Task: estimate the vdW-DF2 result for a (11-20) slab of GaInO4Zn (space group R3m, #160) (5.0 Å thick film).
Answer: conduction band minimum below the vacuum level 5.0 eV

Task: estimate the PBEsol+D3(BJ) result for a 2D sheet of ordered As2S1.5Se1.5 (space group Cm, #8) (layer number N = 1) (remark: doubtful).
Answer: conduction band minimum below the vacuum level 4.4 eV

Q: What does DFT-PBEsol give for a (11-20) slab of ordered Ga0.5Al0.5P (space group P3m1, #156) (7.7 Å thick film)?
A: The conduction band minimum below the vacuum level is 4.0 eV.

Q: What does DFT-PBEsol give for a sheet of GaTe?
A: The conduction band minimum below the vacuum level is 3.8 eV.

Task: estimate the PBEsol+D3(BJ) result for a (10-11) slab of Ge2Sn (space group P-3m1, #164) (6.9-Å-thick slab passivated with hydrogen).
Answer: conduction band minimum below the vacuum level 4.2 eV

Task: estimate the DFT-PBE result for a (0001) slab of corundum-type O3Rh2 (4.6 Å thick film).
Answer: conduction band minimum below the vacuum level 4.8 eV

Task: estimate the DFT-PBEsol result for a (010) slab of N2OTi2 (space group Cc, #9) (5.1 Å thick film).
Answer: conduction band minimum below the vacuum level 4.2 eV

Task: estimate the DFT-PBEsol result for a sheet of Ti2N2FBr (remark: doubtful).
Answer: conduction band minimum below the vacuum level 5.9 eV